Simulation summary

[vdW-DF-cx] MgAl2H8 [P2]: theoretical VBM–CBM gap = 3.6 eV